- P substituting for Si at the coincidence interface of tetragonal WSi2(110) with Ta-terminated WC-type TaN(0001), one solute atom per 0.71 nm², matched at 4:9 surface cells, rotated by 0.2°, TaN strained by 3.1% and 2.3%: RPBE (remark: the same calculation in r2SCAN missed its lab check; an idealized interface, with no sites tried inside the TaN; the conductor would break within itself first) ΔW_sep per solute atom (Rice-Wang), solute on the TaN fracture surface, negative for embrittlement -1.44 eV
- P at the Σ11 (332)[1-10] symmetric tilt grain boundary in fcc Cu, one solute atom per 1.20 nm²: GGA-PBEsol (remark: only its sign in r2SCAN was checked against measurements) change in Griffith work of interfacial separation per solute atom (Rice-Wang, negative if embrittling), solute at the energetically preferred site on either fracture surface -0.72 eV
- interstitial B at the (211) twin grain boundary in C11b MoSi2, Γ = 1/0.85 atoms/nm²: r²SCAN (remark: not checked against measurements) change in Griffith work of interfacial separation per solute atom (Rice-Wang, negative if embrittling), solute at the energetically preferred site on either fracture surface -0.79 eV, change in work of separation per area, solute in the most favourable surface site on either side of the fracture -0.15 J m-2, E(solute at its most stable site on either fracture surface) − E(solute on an interstitial site in bulk MoSi2) -2.00 eV
- Zn at the coincidence interface of Mo(110) with Ta-terminated WC-type TaN(0001), one solute atom per 1.05 nm², matched at 15:14 surface cells, rotated by 0.4°, TaN strained by 1.4% and -0.7%: RPBE (remark: the same calculation in r2SCAN missed its lab check; an idealized interface, with no sites tried inside the TaN) Rice-Wang strengthening energy per solute atom (positive = strengthening, negative = embrittling), solute remaining on the Mo surface -0.79 eV
- N in the Σ5 (001) twist grain boundary of FCC Rh, Γ = 1/0.72 atoms/nm²: GGA-PBEsol (remark: only its sign in r2SCAN was checked against measurements) Rice-Wang change in work of separation per solute atom, solute left in its as-cleaved position (negative if embrittling) -0.70 eV
- P segregated to the coincidence interface between Ru(0001) and N-terminated wurtzite AlN(000-1), areal solute density 1/0.76 nm⁻², commensurate 4:3 surface cells, θ = 30°, ε(AlN) = 0.5%, 0.5%: r²SCAN (remark: this method missed its lab check; an idealized interface, with no sites tried inside the AlN; includes a transfer of charge that parted faces wouldn't have) ΔW_sep per solute atom (Rice-Wang), solute on the AlN fracture surface, negative for embrittlement -1.39 eV, change in ideal work of separation per unit area on solute segregation, solute remaining on the AlN surface -0.29 J m-2
- Ru at the Rh(111)/3C-SiC(111) coincidence interface with Si-terminated SiC, areal solute density 1/0.75 nm⁻², commensurate 4:3 surface cells, θ = 30°, ε(SiC) = 0.7%, 0.7%: RPBE (remark: the same calculation in r2SCAN missed its lab check; an idealized interface, with no sites tried inside the SiC; the conductor would break within itself first; includes a transfer of charge that parted faces wouldn't have) ΔW_sep per solute atom (Rice-Wang), solute on the SiC fracture surface, negative for embrittlement -0.12 eV
- Be at the Cu(111)/Ru(0001) coincidence interface, solute coverage 1 atom per 0.72 nm², 13:12 coincidence cell, 16.1° rotation, Ru strained -2.7% and -2.7%: r²SCAN (remark: this method missed its lab check; an idealized interface, with no sites tried inside the Ru; the conductor would break within itself first) Rice-Wang strengthening energy per solute atom (positive = strengthening, negative = embrittling), solute remaining on the Cu surface 0.29 eV, segregation-induced change in ideal work of fracture per unit area, solute ending up on the Cu fracture surface 0.06 J m-2
- Zr at the Σ13 (31-40)[0001] symmetric tilt grain boundary in hcp Ru, one solute atom per 0.83 nm²: GGA-PBEsol (remark: only its sign in r2SCAN was checked against measurements) Rice-Wang change in work of separation per solute atom, solute left in its as-cleaved position (negative if embrittling) 0.04 eV
- F interstitial at the metastable configuration of the coincidence-lattice interface between Al-terminated θ-CuAl2(001) and Ta-terminated WC-type TaN(0001), areal solute density 1/1.08 nm⁻², commensurate 3:15 surface cells, θ = 15°, ε(TaN) = 0.1%, -3.7%: r²SCAN (remark: this method missed its lab check; an idealized interface, with no sites tried inside the TaN; the clean interface may be only metastable; the fracture surfaces are metastable; the host has moments that may be an artifact; the conductor would break within itself first) ΔW_sep per solute atom (Rice-Wang), solute on the CuAl2 fracture surface, negative for embrittlement -0.90 eV
- Cu on the Ni site at the (111) twin boundary in MnP-type NiSi, Γ = 1/1.14 atoms/nm²: GGA-PBEsol (remark: not checked against measurements; the cut leaves faces that lie above the crystal's plain ones) change in Griffith work of interfacial separation per solute atom (Rice-Wang, negative if embrittling), solute at the energetically preferred site on either fracture surface -0.47 eV
- Ir at the Σ19 (116) symmetric tilt grain boundary about [1-10] in bcc Mo, Γ = 1/0.61 atoms/nm²: GGA-PBEsol (remark: only its sign in r2SCAN was checked against measurements) change in Griffith work of interfacial separation per solute atom (Rice-Wang, negative if embrittling), solute at the energetically preferred site on either fracture surface 0.35 eV